Computed values

When CH3CH2I* dissociation to C2H5* + I* on PF3/Mo(110) with 3.6 PF3 species/nm² (slab cell with a surface area of 1.12 nm²) is calculated with harmonic transition-state theory on RPBE//rev-vdW-DF2 (remark: further bonds break past the saddle), the log10 of the forward rate constant in s⁻¹ (200 °C) is 11.2, the log10 of the forward rate constant in s⁻¹ (300 °C) is 11.4, the log10 of the forward rate constant in s⁻¹ (400 °C) is 11.6 and the log10 of the backward rate constant in s⁻¹ (300 °C, per site at unit coverages) is -4.3.

We ran r2SCAN with semicore states on an O atom (bonded to 1 In and 2 Ga at 1.84 to 2.41 Å) in a-In–Ga–Zn–O with cation ratio In:Ga:Zn = 1:2:1 (undefected host, quenched structure no. 5) (remark: such values missed their lab check; a learned potential made the glass) and found that its quadrupole coupling C_Q of ¹⁷O is 5.47 MHz.

We ran HSE06 on the point defect In(P) in InP (indium phosphide) (charge 0, spin 1, about C3v symmetry, nucleus: In with 4 P at 2.54 to 2.56 Å, 6.56 Å from the atom with the most spin, mean of 3 alike) and found that its net spin on the atom (in its Voronoi cell) is 0.007 electrons, its net s spin on the atom (in its PAW sphere) is 0.001 electrons, its net p spin on the atom (in its PAW sphere) is 0.006 electrons and its net d spin on the atom (in its PAW sphere) is 0.002 electrons.

When an ordered monolayer of the thiol C10H5F17S (R-SH → RS* + ½ H2, R = 1H,1H,2H,2H-perfluorodecyl) on clean rhenium (0001) surface (areal density 3.05 nm⁻², 1-molecule supercell) is calculated with optB88-vdW on rev-vdW-DF2 geometries (remark: this kind of calculation missed its lab check; such changes were mostly too negative; noisy by about 0.05 eV), the change in work function on coating is -0.20 eV.

When diffusion of O toward the bulk at the Si/Ti-terminated Ti5Si3(0001) surface (oxygen at 2.1 atoms per nm², moving from its lowest energy minimum at depths up to 2.15 Å to its lowest at depths of 2.15 to 4.3 Å) is calculated with RPBE + harmonic transition-state theory on rescaled rev-vdW-DF2 geometries and vibrations (remark: not checked against measurements), the log10 of the rate constant in s⁻¹ (200 °C) is -12.8, the log10 of the rate constant in s⁻¹ (300 °C) is -8.3 and the log10 of the rate constant in s⁻¹ (400 °C) is -5.2.

When a C atom (bonded to 2 H and O, and to Ir of the surface) of intact adsorbed HCHO on (2×2) phase of fcc-site O on Ir(111) at 1/4 ML coverage (θ = 0.98 nm⁻²) is calculated with PBEsol ΔSCF on r2SCAN+rVV10 geometries (remark: at best metastable, as a reacted form is lower), the core-level C 1s binding energy (from the Fermi level, calibrated to one measured line) is 284.42 eV.

We ran r2SCAN on layered hexagonal (held flat) AlN with Be on 12.5% of the cation sites and Ti on 12.5% of the cation sites (stress-free, one quasi-random Al36Be6Ti6N48 cell) (remark: not checked against measurements) and found that its energy relative to the wurtzite phase is 155.7 meV per formula unit.

We ran r2SCAN on HSE06 geometries on the F(i)-Li(Zn) associate in InGaZnO4 (IGZO) (space group P2/m, No. 10) (Ga and Zn ordered in rows, charge +1, spin 3/2, about C1 symmetry, nucleus: O with 1 Ga at 1.89 Å and 2 Zn at 2.00 to 2.02 Å, 5.77 Å from the atom with the most spin) (remark: in a test radical the isotropic part was over 25% off the all-electron value) and found that its isotropic ¹⁷O hyperfine coupling a is -25.5 MHz and its axial ¹⁷O hyperfine coupling b (A∥ = a + 2b) is -24.6 MHz.

We ran r2SCAN on HSE06 geometries on the Sc(Si)-C(Si) associate in 4H-silicon carbide (4H polytype, charge 0, spin 1/2, on the hexagonal site of Si and the quasi-cubic site of Si, about Cs symmetry, nucleus: C with 3 Si at 1.86 to 1.87 Å, with the most spin) and found that its net spin on the atom (in its Voronoi cell) is 0.684 electrons.

When AlH(C2H5)2(g) + AlH3(g) → 2 AlH2(C2H5)(g) is calculated with PW6B95-D3(BJ)//ωB97X-D3(BJ) (remark: not checked against measurements), the reaction enthalpy at 298 K is -0.3 kJ/mol.

When the reaction O-Zr(C5H5)(NMe2)2* + O3 → O-Zr(C5H5)(NMe2)(NMeCH2-OOOH)* (oxidant's insertion; following O-H* + ZrCp(NMe2)3 → O-Zr(C5H5)(NMe2)2* + HNMe2; the grafted Zr is bonded to two O of the surface) on hydroxylated monoclinic ZrO2(-111), with 4.5 bridging OH per nm² (1.33 nm² cell) is calculated with rev-vdW-DF2//r2SCAN+rVV10 (remark: not checked against measurements; a barrierless path may exist; a lower path may exist; a spin crossing wasn't calculated; an electron probably moves on adsorption; one determinant describes ozone poorly; other bonds change too; the surface has already gained unpaired spins), the activation barrier (from the adsorbed state) is 0.80 eV.

When Ge on Si's site next to P on Si's site in β-Si3N4 (space group P63/m) (net spin 1 μB at charge -2 and 0 μB at charge -3) is calculated with HSE06 (remark: it has rearranged away from the named sites; one charge is never the lowest (negative U); the pair isn't bound at some charges), the mass-weighted displacement ΔQ between the charge states (-2/-3) is 2.23 amu^½ Å and the largest displacement of an atom between the charge states (-2/-3) is 0.28 Å.

When the point defect Ru(Al) in α-alumina (charge +1, spin 1, about C1 symmetry, nucleus: Ru with 6 O at 1.93 to 1.99 Å, part of the defect and with the most spin) is calculated with HSE06, the net spin on the atom (in its Voronoi cell) is 1.565 electrons, the net s spin on the atom (in its PAW sphere) is 0.007 electrons, the net p spin on the atom (in its PAW sphere) is 0.008 electrons, the net d spin on the atom (in its PAW sphere) is 1.523 electrons and the net f spin on the atom (in its PAW sphere) is 0.001 electrons.

We ran PBEsol ΔSCF on r2SCAN+rVV10 geometries on a C atom (in C9H17N2Zr; bonded to 3 H and N; one of 4 alike) of the adsorbed product of the step O-H* + ZrCp(NMe2)3 → O-Zr(C5H5)(NMe2)2* + HNMe2 on hydroxylated monoclinic HfO2(-111), with 2.3 terminal OH, 2.3 bridging OH and 2.3 H2O per nm² (coverage 0.76 per nm²) (remark: its lab check passed, but had no case like this; the product may have lower forms) and found that its core-level C 1s binding energy (from the vacuum level of the adsorbate-free surface, calibrated to one measured line) is 290.00 eV.

When *SiBrN(CH3)2 → *N(CH3)2 + *SiBr on the Si-terminated (110) facet of Mo5Si3 is calculated with r2SCAN+rVV10//rev-vdW-DF2 (remark: the same calculation in rev-vdW-DF2 missed its lab check), the activation barrier from the adsorbed reactant is 0.99 eV.

When BP:Ge (F-43m, [Ge] = 2.7×10²¹ cm⁻³, 6.25% of the P sublattice) (neutral dopants in a periodic supercell, undoped r2SCAN lattice parameters, without SOC) is calculated with LAK on r2SCAN geometries (remark: the same calculation in HSE06 missed its lab check), the optical effective mass (undoped host with as many holes in rigid bands) is 0.449 m_e and the unscreened plasma energy (undoped host with as many holes in rigid bands) is 2.87 eV.

When the V(P)-Mg(Ga) associate in GaP (gallium phosphide) (charge-state-specific ground-state geometry) is calculated with DD-r2SCAN (remark: not checked against measurements), the transition level above valence band (0/-1) is 1.40 eV, the pressure coefficient of the transition level's height above the valence band (0/-1) is -33 meV/GPa and the pressure coefficient of the transition level's depth below the conduction band (0/-1) is 15 meV/GPa.

We ran DD-PBE0 on HSE06 geometries on the Li(i)-N(O) associate in beta-gallium oxide (space group C2/m, No. 12) (charge +1, spin 1/2, on the O site with 3 Ga at a mean 1.87 Å, about C1 symmetry, nucleus: Ga with 3 O at 1.83 to 1.86 Å and 1 N at 1.89 Å, 1.89 Å from the atom with the most spin) and found that its quadrupole coupling eQVzz/h of ⁶⁹Ga is 18.2 MHz and its net spin on the atom (in its Voronoi cell) is -0.001 electrons.

When a free-standing (0001) film of 4 cation layers cut from hexagonal (P-3m1) La2O3 (indexed on a 3.9 × 3.9 × 6.1 Å cell, 2×2 cell, with 2 × (O added as a peroxide) on each face per 53 Å² cell) is calculated with one-shot HSE06 on r2SCAN+rVV10 orbitals and geometries (remark: this method missed its lab check; the k-mesh can miss a band edge), the ionisation energy (from the bulk band edge, mean of both faces) is 6.22 eV.

When a Co atom (in C3CoO3; bonded to 3 C, and to 2 Si and Ti of the surface) of reacted Co(CO)3(NO) (split into C3CoO3 (on Si and Ti), N (on Si and Ti) and O (on Si and Ti)) on bare (001) surface of C54-TiSi2 (θ = 0.64 nm⁻²) is calculated with PBEsol ΔSCF on r2SCAN+rVV10 geometries (remark: not checked against measurements; the thin slab distorts; the surface is metastable, as it has a lower form; other products may be lower; less sure for a transition metal in a compound), the core-level Co 2p3/2 binding-energy shift (relative to Co bonded to N and 3 C in gaseous Co(CO)3(NO), after adding the adsorbate-free surface's work function) is -3.89 eV.

We ran HSEsol on Mg on Si's site next to P on Si's site in alpha-quartz SiO2 (space group P3221) (in its lowest form at each charge) (remark: not checked against measurements) and found that its lowest principal value of the elastic dipole (positive if it expands the crystal) (charge -1, Fermi level at the valence band top) is -2.4 eV, its middle principal value of the elastic dipole (positive if it expands the crystal) (charge -1, Fermi level at the valence band top) is 0.0 eV and its highest principal value of the elastic dipole (positive if it expands the crystal) (charge -1, Fermi level at the valence band top) is 7.6 eV.

We ran ωB97M-V/C-PCM//B3LYP-D4 on the H3PO4-facilitated splitting of the Si–N linkage of Si(NH2)3-NH2 (a molecular model of silicon nitride) by water in aqueous media (associative pathway, 3 additional explicit waters, etchant concentration 1 mol/L) (remark: this method missed its lab check; the change with temperature is unreliable; ωB97M-V's Si-N barriers are far below those from measured etch rates) and found that its log10 of the Eyring rate per bond in s⁻¹ (80 °C, 1 mol/L of etchant) is 6.8 and its log10 of the Eyring rate per bond in s⁻¹ (160 °C, 1 mol/L of etchant) is 7.2.

We ran PBEsol ΔSCF on HSE06 geometries on an O atom (bonded to 1 Si at 1.60 Å and 1 Hf at 1.97 Å with an angle of 128°; 2.3 Å from the defect's centre; at the SiO2/HfO2 interface nearest the channel's upper face) at an O vacancy (charge 0; 0.1 Å into the amorphous SiO2 from the SiO2/HfO2 interface nearest the channel's upper face) in a stack of HfO2/SiO2 on Si(001) (remark: atoms' shifts narrowly missed their lab check; one small model of the interface; a final state kept from drawing electrons into an empty level) and found that its core-level O 1s binding-energy shift (relative to the mean line inside the amorphous SiO2 on the channel's upper face without the defect) is -1.81 eV, its initial-state part of the O 1s shift (relative to the mean line inside the amorphous SiO2 on the channel's upper face without the defect) is -1.09 eV and its final-state (screening) part of the O 1s shift (relative to the mean line inside the amorphous SiO2 on the channel's upper face without the defect) is -0.72 eV.

When a surface N atom (bonded to 2 H and Al, and to Ti of the adsorbate; 0.1 Å above the adsorbate-free surface's top heavy atom; one of 2 alike) beside intact adsorbed TiCl4 on AlN(10-10) with 1 ML of NH2 on Al and 1 ML of H on N (1 ML = one per top-layer atom of that element) (θ = 1.08 nm⁻²) is calculated with r2SCAN+rVV10, the bond length N-H is 1.02 Å, the bond length N-Al is 1.88 Å and the bond length N-Ti (to the adsorbate) is 2.25 Å.